First-principles data

YNi6Ge6 (P-31m), neutral Ni-site vacancy (V_{Ni}), 39 atoms per supercell
functional: r2SCAN
mean outward shift of the defect site's first shell of neighbours: -0.042 Å
largest shift of a host atom: 0.108 Å

Pd3Cu3Sn2 (Pmm2), neutral Pd on the Cu site (Pd_{Cu}) (site 1 of 2), 32 atoms per supercell
functional: r2SCAN
mean outward shift of the defect site's first shell of neighbours: 0.033 Å
largest shift of a host atom: 0.091 Å

LaScPd2 (P4/mmm)
functional: MACE-MPA-0 (machine-learned potential)
shear modulus (Hill average): 24.96 GPa
Young's modulus (Hill average): 67.08 GPa
elastic constant C11: 96.17 GPa
elastic constant C12: 53.90 GPa
elastic constant C13: 55.45 GPa
elastic constant C33: 127.8 GPa

(010)-oriented ordered Hg0.4Zn0.6Se0.8Te0.2 surface (R3m), film thickness 8.4 Å
functional: PBEsol
ionization energy: 5.40 eV

HgPo (mercury polonide) (P3121), (10-10) slab, film thickness 13.3 Å
functional: rev-vdW-DF2
remark: doubtful: it includes the strain energy of another functional's geometry
surface energy: 0.49 J/m2

AcZnAsO (P4/nmm), (101) surface, 3.8 Å film
functional: r2SCAN
ionization energy: 3.81 eV

Hf2PtS2TeSe3 (Cm)
functional: r2SCAN+D3(BJ)
mean distance from Se to its 3 nearest neighbours: 2.604 Å
mean distance from Te to its 3 nearest neighbours: 2.888 Å

Ca2Pt3NiSi4 (P-4m2), neutral Si-site vacancy (V_{Si}) (site 2 of 3), relative to the pure elements, supercell of 30 atoms
functional: MS0
remark: doubtful: it includes the strain energy of another functional's geometry
defect formation energy: 1.42 eV